Calculated properties

* lithium nitride (space group Pm-3m), ion: Li, by: vacancy, directions: 3: r²SCAN+rVV10 (on a learned potential's structures, which DFT didn't relax again where its forces were small, with any size correction from that potential's own relaxations) migration barrier Em for 3D Li diffusion by the vacancy mechanism 0.48 eV
* Föppl-structure lithium peroxide, ion: Li, by: vacancy, directions: 3: r²SCAN (on a learned potential's structures, which DFT didn't relax again where its forces were small, with any size correction from that potential's own relaxations) migration barrier Em for 3D Li diffusion by the vacancy mechanism 0.40 eV